DFT results

Calculations on an isolated slab with 12 metal-atom layers built from bulk ferroelectric Pca21 HfO₂ in the (001) orientation (polarization along c, 1 OH⁻ adsorbed on the positive surface and 1 H⁺ on the negative surface per 26 Å² cell) with one-shot HSE06 on r2SCAN+rVV10 orbitals and geometries (remark: not checked against measurements; sensitive to the arrangement of H; the k-mesh can miss a band edge) yield an ionisation energy (polarization's positive face) of 7.79 eV, an ionisation energy (polarization's negative face) of 7.14 eV, an electron affinity (polarization's positive face) of 2.69 eV, an electron affinity (polarization's negative face) of 2.05 eV and a theoretical band gap (counting any surface states) of 5.09 eV.

Calculations on a slab model of the monoclinic ZrO₂ (100) surface (P21/c, free-standing, 6 cation layers) (surface loading of 3 H₂O for every 28 Å² of each face) with HSE06 on r2SCAN+rVV10 geometries (remark: not checked against measurements; some molecules are loosely bound and turn easily; sensitive to the arrangement of H; the k-mesh can miss a band edge) yield an ionisation energy (mean of both faces) of 7.34 eV, an electron affinity (mean of both faces) of 1.95 eV and a theoretical band gap (counting any surface states) of 5.39 eV.

Calculations on a slab model of the monoclinic Hf₀.₅Zr₀.₅O₂ (1̄11) surface (P21/c, free-standing, 5 cation layers) (Hf/Zr alternating plane by plane, coverage of 1 added O (as peroxide) per 44 Å² on each face) with one-shot HSE06 on r2SCAN+rVV10 orbitals and geometries (remark: this method missed its lab check; the k-mesh can miss a band edge) yield an ionisation energy (from the bulk band edge, face with the higher vacuum level) of 8.15 eV and an ionisation energy (from the bulk band edge, face with the lower vacuum level) of 8.13 eV.

With r2SCAN+rVV10, we obtain for a free-standing (11-20) film of 5 cation layers cut from α (corundum, R-3c) Al2O3 (indexed on a 4.8 × 4.8 × 13.0 Å cell, bare) (remark: not checked against measurements; the k-mesh can miss a band edge) an ionisation energy (mean of both faces) of 7.27 eV, an electron affinity (mean of both faces) of 3.26 eV and a theoretical band gap (counting any surface states) of 4.01 eV.